Simulation summary

Within r2SCAN, monoclinic titanium niobium germanide (Ti3NbGe2) (Pm) is found to have a total magnetic moment per atom of 0.00 μB per atom.
Within r²SCAN+rVV10, BiSi2O4 (C2) is found to have a volumetric mass density of 4.77 g cm⁻³, an energy above the convex hull of competing phases of 47 meV atom⁻¹, a cohesive energy of 5.94 eV per atom and a density of states at the Fermi energy of 0.02 per eV per atom.